Calculated properties

Formula & Space group & Functional & Result \\
\hline
lithium silver hafnium telluride (LiAgHfTe3) & P21/m, monoclinic & r2SCAN+rVV10 & avg. Bader vol. (Li) 4.6 Å^3; avg. Bader vol. (Ag) 20.5 Å^3; avg. Bader vol. (Hf) 15.0 Å^3; avg. Bader vol. (Te) 40.1 Å^3 \\
francium rubidium niobium fluoride (Fr2RbNbF6) & Fm-3m, cubic & HSE06 & calculated band gap Eg 2.19 eV \\
ZnTiWP3O12 & R3c, rhombohedral & r2SCAN+U & mean atoms-in-molecules (AIM) charge on Zn 1.48 e; mean atoms-in-molecules (AIM) charge on Ti 2.45 e; mean atoms-in-molecules (AIM) charge on W 2.23 e; mean atoms-in-molecules (AIM) charge on P 3.90 e; mean atoms-in-molecules (AIM) charge on O -1.49 e \\
C22H22O4 & P-1, triclinic & HSE06 & calculated band gap Eg 2.97 eV \\
GaBa2AsN & P21/m, monoclinic & r2SCAN+rVV10 & elastic modulus c44 22.7 GPa; elastic modulus c55 25.3 GPa; elastic modulus c66 20.3 GPa; elastic modulus c15 8.5 GPa; elastic modulus c25 -6.2 GPa; elastic modulus c35 8.3 GPa \\
La-Cu-Ag compound LaCuAg2 & C2/c, monoclinic & r²SCAN & avg. Bader vol. (La) 22.7 Å^3; avg. Bader vol. (Cu) 16.4 Å^3; avg. Bader vol. (Ag) 22.3 Å^3 \\
Ti-Pd-Al compound Ti4PdAl5 & P4/mmm, tetragonal & r²SCAN & volume per atom 15.7 Å3/atom \\
Ba2YGeS5 & Cmc21 & r2SCAN+rVV10 & mean atoms-in-molecules (AIM) charge on Ba 1.49 e; mean atoms-in-molecules (AIM) charge on Y 2.02 e; mean atoms-in-molecules (AIM) charge on Ge 1.06 e; mean atoms-in-molecules (AIM) charge on S -1.21 e \\
MnBrCl & C2/m & r2SCAN+U+rVV10 & conduction-band effective mass 2.10 m0 \\
La-In-Al compound La3In2Al4 & C2/m, monoclinic & r²SCAN & shortest Al–Al bond length 2.54 Å; nearest-neighbour In–Al distance 2.66 Å; nearest-neighbour La–Al distance 3.41 Å \\
copper iron chloride (CuFe2Cl8) & C2/m, monoclinic & HSE06 & calculated band gap Eg 2.39 eV \\
zirconium tin phosphide (Zr2SnP) & R3m, rhombohedral & r²SCAN & E_f -1.04 eV/atom \\
pyrochlore Ir2Lu2O7 & - & HSE06 & calculated band gap Eg 0.00 eV \\
Rh-In compound RhIn5 & I4/mcm, tetragonal & r²SCAN & E_f -0.26 eV/atom \\
UO2Br & Cmcm, orthorhombic & r2SCAN+rVV10 & shear modulus of elasticity 31.8 GPa; E-modulus 79.1 GPa; Poisson coefficient 0.24; crystal density 7.00 g/cm3; hydrostatic bulk modulus 30.4 GPa; AU 7.6 \\
zinc manganese sulfide (Zn2MnS3) & Cc, monoclinic & r²SCAN & net magnetization 0.00 μ_B/atom \\
Hf-Rh-Pd-Ga compound Hf3RhPd2Ga3 & P-6, hexagonal & r²SCAN & shear modulus of elasticity 76.4 GPa; E-modulus 198 GPa; Poisson coefficient 0.30; crystal density 11.6 g/cm3; hydrostatic bulk modulus 162 GPa; AU 0.17 \\
Mg(SH)I & P63mc & r2SCAN+rVV10 & mean atoms-in-molecules (AIM) charge on Mg 1.69 e; mean atoms-in-molecules (AIM) charge on H 0.03 e; mean atoms-in-molecules (AIM) charge on S -0.92 e; mean atoms-in-molecules (AIM) charge on I -0.81 e \\
Cs3Au2Br & P4/mmm & r²SCAN & E_f -0.91 eV/atom \\
Au-Zn-In compound Au5ZnIn & Cmcm, orthorhombic & r²SCAN & D(EF) 0.25 per eV per atom \\
lithium thallium yttrium chloride (LiTlY2Cl8) & P2/m, monoclinic & r2SCAN+rVV10 shifted to the HSE06 gap & refractive index at 589 nm for light polarized at 37° to a 1.79; index of refraction along b at a wavelength of 589 nm 1.86; RI at 589 nm (42° from the c axis) 1.87 \\
strontium magnesium zinc germanide (Sr2MgZn4Ge3) & P-4m2, tetragonal & r²SCAN & nearest-neighbour Zn–Ge distance 2.51 Å; nearest-neighbour Mg–Zn distance 2.67 Å; nearest-neighbour Sr–Ge distance 3.26 Å \\
Y-Mn-Ga compound Y3MnGa12 & P4/mmm, tetragonal & r²SCAN & orbital-resolved DOS at EF for Y 4d (eV⁻¹ per Y atom) 0.42; orbital-resolved DOS at EF for Mn 3d (eV⁻¹ per Mn atom) 0.47; orbital-resolved DOS at EF for Ga 4s (eV⁻¹ per Ga atom) 0.096; orbital-resolved DOS at EF for Ga 4p (eV⁻¹ per Ga atom) 0.23 \\
U2PtCu3Si4 & P-4m2 & r²SCAN & mean atoms-in-molecules (AIM) charge on U 1.54 e; mean atoms-in-molecules (AIM) charge on Pt -1.57 e; mean atoms-in-molecules (AIM) charge on Cu -0.19 e; mean atoms-in-molecules (AIM) charge on Si -0.23 e \\